Compound; Case; Theory; Remark; Change in E_vac(positive polar face) − E_vac(negative polar face) due to doping [eV]
polar o-phase (Pca21) ZrO₂ (001) film with 6 layers of metal ions and vacuum on both sides; polar axis along c, 1×2 supercell, positive face with 2 added OH⁻ and negative face with 2 added H⁺, 1 substitutional Sn on Zr per 53 Å² cell, dopants in the middle layers; r2SCAN on r2SCAN+rVV10 geometries; "not checked against measurements; sensitive to the arrangement of H; its sign can depend on which middle layer the dopants took"; 0.13
polar o-phase (Pca21) ZrO₂ (001) film with 6 layers of metal ions and vacuum on both sides; c-axis polarization, (1×2) surface cell, passivated with 2 OH⁻ at the positive polar face and 2 H⁺ at the negative polar face, 1 Nb on Zr sites plus 1 N on O sites in a 53 Å² cell, dopants mid-film; PBEsol on r2SCAN+rVV10 geometries; "not checked against measurements; sensitive to the arrangement of H; its sign can depend on which middle layer the dopants took"; -0.01